Compound & Symmetry & System & Theory & Remark & Electron effective mass m* [m₀] \\
\hline
tetragonal PdKCsH4 & I-4m2 & - & AM05 & - & 0.70 \\
Cu2HfSe3 & P21/m & sheet, 2 layers & r2SCAN+D3(BJ)-ATM & - & 0.33 \\
tetragonal Au8SiGeO8 & P-4 & - & DFT (PBEsol) & - & 0.91 \\
orthorhombic GaZn2NO2 & Cmc2_1 & - & DFT (PBEsol) & - & 0.15 \\
rhombohedral Tl2O & R-3m & nanosheet, thickness of 2 layers & r2SCAN+rVV10 & - & 0.17 \\
rhombohedral VSe2H & R3m & - & r2SCAN meta-GGA & - & 0.85 \\
monoclinic AlIn2ScN4 & Pm & - & WC & - & 0.22 \\
rhombohedral ScHI2 & R3m & - & rVV10 & doubtful & 1.04 \\
Pb3Sn2SeTe4 & I4/mmm & - & HISS & - & 0.17 \\
tetragonal GaCd2CuTe4 & I-42m & - & DFT (PBEsol) & - & 0.04 \\
monoclinic HgMnCa4O6 & C2/m & - & TASK & - & 0.63 \\
monoclinic Tl2TeCl2Br4 & C2/m & - & r2SCAN+rVV10 & - & 0.48 \\
monoclinic SbSeO & C2 & - & HSE06+D3(BJ) & - & 0.42 \\
orthorhombic Ag2CaGeS4 & I222 & - & r2SCAN-L & - & 0.28 \\
trigonal HfP2O6Cl2 & P-3m1 & - & r2SCAN+D3(BJ) & doubtful & 1.13 \\
In4Al3GaS6Se2 & - & sheet & TPSS & - & 0.33 \\
rhombohedral TlO3Br & R3m & - & HSE06 hybrid DFT & - & 2.08 \\
Cd4PbSn3S8 & Pmm2 & - & r2SCAN meta-GGA & doubtful: the gap is so narrow that the bands may be inverted & 0.25 \\
Cu2ZrF8 & I422 & - & r2SCAN+D3(BJ)-ATM & - & 2.62 \\
ScGaAlP3 & C222 & - & r2SCAN meta-GGA & - & 0.55 \\
NaGeBiTe3 & P3m1 & - & r2SCAN meta-GGA & - & 0.21 \\
Ba2SrCaSeS3 & Pm & - & r2SCAN meta-GGA & doubtful & 0.44 \\
cubic TaTlRa2O6 & Fm-3m & - & r2SCAN meta-GGA & - & 0.34 \\
orthorhombic TaYN2O & Pmc2_1 & - & optB86b-vdW & doubtful & 1.07 \\